r2SCAN meta-GGA gives an O–Mg defect pair (ON–MgSi) in β-Si3N4 (defect charge -1, at the N position coordinated by 3 silicon atoms at 1.73 Å) (remark: such values missed their lab check) a N 1s core-electron binding energy shift ΔCEBE referenced to defect-free bulk (initial-state model, mean of 2 atoms at a distance of 3.1 Å from the defect centre) of -0.21 eV, a Si 2p core-electron binding energy shift ΔCEBE referenced to defect-free bulk (initial-state model, mean of 2 atoms at a distance of 3.1 Å from the defect centre) of -1.04 eV, a N 1s core-electron binding energy shift ΔCEBE referenced to defect-free bulk (initial-state model, mean of 2 atoms at a distance of 3.4 Å from the defect centre) of -0.17 eV, an initial-state Si 2p core-level binding energy shift relative to the pristine crystal for an atom 3.5 Å from the defect center of -0.98 eV, an initial-state N 1s core-level binding energy shift relative to the pristine crystal for an atom 3.6 Å from the defect center of -0.28 eV and a Si 2p core-electron binding energy shift ΔCEBE referenced to defect-free bulk (initial-state model, mean of 2 atoms at a distance of 3.7 Å from the defect centre) of -1.00 eV.